Simulation summary

Na2LaAtO6 in R-3 / r2SCAN / r2SCAN gap without the coupling 1.71 eV
CsMo6Se7 in R-3 / r2SCAN / states at the Fermi level per eV per atom of its element (Mo 4d) 0.53 / states at the Fermi level per eV per atom of its element (Se 4p) 0.28
K3P6N11 in P4132 / r2SCAN / bulk modulus 64 GPa
Li2AcPuF8 in I-4 / r2SCAN / sizes of spin moments (with spin-orbit coupling, Pu) 4.33 μB / net spin moment (with spin-orbit coupling) 4.88 μB per formula unit
BaNi4P2 in R-3m / r2SCAN / bulk modulus 121 GPa
PbMgFe2O6 in R3 / r2SCAN+U / net magnetic moment 0.00 μB per atom
ErMoB3 in P21/m / r2SCAN / interband ε2 (3 eV) 12 / interband ε2 (5 eV) 9.2
Sr3RhSn2 in Pnma / r2SCAN / mean Bader charge (Sr) 1.32 e / mean Bader charge (Rh) -1.28 e / mean Bader charge (Sn) -1.35 e
La2Zn2O5 in Pnma / r2SCAN / electron density of states mass 0.47 m_e / effective density of conduction states at 300 K 8e+18 per cm³ / distance to the next conduction band 0.52 eV / hole mass 0.95 m_e / hole density of states mass 2.2 m_e / effective density of valence states at 300 K 8e+19 per cm³
MnRhAu2 in I-4m2 / r2SCAN / field gradient Vzz (Mn) -1.19 ×10²¹ V/m² / field gradient's asymmetry (Mn) 0.00 / quadrupole coupling size (Mn) 9.52 MHz / highest NQR line (Mn) 2.86 MHz
La2NiB10 in Pbam / r2SCAN / field gradient Vzz (La) 2.90 ×10²¹ V/m² / field gradient's asymmetry (La) 0.26 / quadrupole coupling size (La) 14.4 MHz / highest NQR line (La) 3.07 MHz / field gradient Vzz (Ni) -5.16 ×10²¹ V/m² / field gradient's asymmetry (Ni) 0.83
Mg5Pt6Cu in Immm / r2SCAN / calculated band gap 0.00 eV
Na5SnP3 in P21/c / r2SCAN / elastic constant (C11) 62.7 GPa / elastic constant (C12) 19.3 GPa / elastic constant (C13) 25.2 GPa / elastic constant (C22) 48.4 GPa / elastic constant (C23) 19.2 GPa / elastic constant (C33) 56.4 GPa
Y2Ni2Pt5Cu in P4/mbm / r2SCAN / calculated band gap 0.00 eV
CsK2IrO4 in I4/mmm / r2SCAN / calculated least direct gap 0.50 eV
CrSeBr (chromium selenide bromide) in Pmmn / r2SCAN+rVV10 shifted to the HSE06 gap / refractive index at 589 nm (along a) 3.10 / refractive index at 589 nm (along b) 1.76 / refractive index at 589 nm (along c) 2.82
AlCrV2O6 in R3 / r2SCAN+U shifted to the HSE06 gap / calculated onset above band gap 0.06 eV / onset of direct absorption at 10 per μm 3.01 eV / direct absorption at 589 nm 0.00 per μm / efficiency of an ideal solar cell 0.5 μm thick by direct absorption 9.1 %
Y3PtIn3Si2 in P-62m / r2SCAN / colour CIELAB (L*) 77 / colour CIELAB (a*) 0.00 / colour CIELAB (b*) -3 / colour CIELAB (C*) 3
Ba2MnSe4 in Pnma / HSE06 / calculated band gap 0.00 eV
Zr4VN4 in I4/m / HSE06 / calculated band gap 0.00 eV
SbSe2 in Cmcm / r2SCAN+rVV10 / volume 25.8 Å³ per atom
KMgGaF6 in Imma / r2SCAN / field gradient Vzz (K) -0.87 ×10²¹ V/m² / field gradient's asymmetry (K) 0.43 / quadrupole coupling size (K) 1.27 MHz / highest NQR line (K) 0.655 MHz / field gradient Vzz (Mg) -1.43 ×10²¹ V/m² / field gradient's asymmetry (Mg) 0.22
TaP (tantalum phosphide) in I41md / r2SCAN / states at the Fermi level 0.038 per eV per atom
AgNbBr6 in R-3 / r2SCAN+rVV10 / mean Bader charge (Ag) 0.59 e / mean Bader charge (Nb) 2.13 e / mean Bader charge (Br) -0.45 e